r²SCAN run on LiC6 in P6/mmm, neutral N interstitial, 42-atom cell (remark: doubtful) finished: density of states N(E) averaged over approximately E_F ± 0.4 eV = 0.167 states/eV per atom
PBEsol run on Mn2NiAuSb2 in R3m finished: density of states N(E) averaged over approximately E_F ± 0.4 eV = 0.318 states/eV per atom, electron spin polarization in an energy window around E_F = 14.07 %, maximum local spin moment = 3.866 Bohr magnetons
r²SCAN run on ordered Si0.5Sn0.5 in R3m, Bi_{Sn} (next to 4 Sn), 1-in-16 replacement finished: density of states N(E) averaged over approximately E_F ± 0.4 eV = 0.162 states/eV per atom
PBE run on Ga4AlZn3 in Imm2 finished: density of states N(E) averaged over approximately E_F ± 0.4 eV = 0.289 states/eV per atom, enthalpy of mixing ΔH_mix from the Aem2 end members GaAl and GaZn = -1.717 meV atom⁻¹
PBE run on ordered Hf0.2Ti0.8N in C2/m finished: density of states N(E) averaged over approximately E_F ± 0.4 eV = 0.412 states/eV per atom
PBE run on Ti3Cr2N5 in R-3m, C substituting for N (next to 6 Ti), 6.67% C (remark: not the ground state) finished: density of states N(E) averaged over approximately E_F ± 0.4 eV = 0.451 states/eV per atom, electron spin polarization in an energy window around E_F = 19.06 %, net spin magnetization integrated over the cell = 14.93 Bohr magnetons, maximum local spin moment = 2.172 Bohr magnetons
MS2 run on TaSiC2 in R3m finished: density of states N(E) averaged over approximately E_F ± 0.4 eV = 0.338 states/eV per atom
TPSS run on ordered HgS0.2Te0.8 in R3m finished: density of states N(E) averaged over approximately E_F ± 0.4 eV = 0.065 states/eV per atom
PBEsol run on ordered FeCo2In0.5Al0.5 in R-3m, Cr_{Fe}, 12.5% Cr-doped (remark: doubtful: the average over energy may be far from the value at the Fermi level itself, and can even change the other way) finished: density of states N(E) averaged over approximately E_F ± 0.4 eV = 0.565 states/eV per atom, electron spin polarization in an energy window around E_F = 5.19 %
rSCAN run on Co3S4 in Fd-3m finished: density of states N(E) averaged over approximately E_F ± 0.4 eV = 0.640 states/eV per atom
LDA run on TiNbCo6 in P4/mmm, Ta_{Nb}, 1-in-4 replacement finished: density of states N(E) averaged over approximately E_F ± 0.4 eV = 1.340 states/eV per atom
GFN1-xTB (tight binding) run on SnSi4Ge5 in Cm finished: density of states N(E) averaged over approximately E_F ± 0.4 eV = 0.079 states/eV per atom
vdW-DF-cx run on Hf2CSn MAX phase finished: density of states N(E) averaged over approximately E_F ± 0.4 eV = 0.354 states/eV per atom
vdW-DF-cx run on CaIn in I4/mmm, C_{i}^×, simulation box of 32 atoms finished: density of states N(E) averaged over approximately E_F ± 0.4 eV = 0.463 states/eV per atom
PBEsol run on MgAl2 in I4/mmm finished: density of states N(E) averaged over approximately E_F ± 0.4 eV = 0.414 states/eV per atom
RPBE run on Pt3Au in Cmmm finished: density of states N(E) averaged over approximately E_F ± 0.4 eV = 1.060 states/eV per atom
PBEsol run on CoNiAl2 in P2_1, Al_{Ni}^×, simulation box of 32 atoms finished: density of states N(E) averaged over approximately E_F ± 0.4 eV = 0.623 states/eV per atom
PBE run on TiNbO4 in I-4m2 (remark: doubtful) finished: density of states N(E) averaged over approximately E_F ± 0.4 eV = 0.511 states/eV per atom, electron spin polarization in an energy window around E_F = 53.73 %
PBEsol run on Sc3SnC in Pm-3m finished: density of states N(E) averaged over approximately E_F ± 0.4 eV = 0.453 states/eV per atom
LDA run on ZrTi2SnTe8 in P2/m finished: density of states N(E) averaged over approximately E_F ± 0.4 eV = 0.524 states/eV per atom
PBE run on Fe2CoNi in Pmmm, Ru substituting for Co, 25% Ru finished: density of states N(E) averaged over approximately E_F ± 0.4 eV = 1.236 states/eV per atom, electron spin polarization in an energy window around E_F = -0.65 %, net spin magnetization integrated over the cell = 22.8 Bohr magnetons, maximum local spin moment = 2.200 Bohr magnetons
PBEsol run on TaWMo in I4mm, Nb_{Ta}, 1-in-9 replacement finished: density of states N(E) averaged over approximately E_F ± 0.4 eV = 0.457 states/eV per atom
LDA run on Cu3Sn in P63/mmc, Zn substituting for Sn, 1 in 6 finished: density of states N(E) averaged over approximately E_F ± 0.4 eV = 0.283 states/eV per atom
PBEsol run on La3In8Pb in Pmmm (remark: doubtful) finished: density of states N(E) averaged over approximately E_F ± 0.4 eV = 0.421 states/eV per atom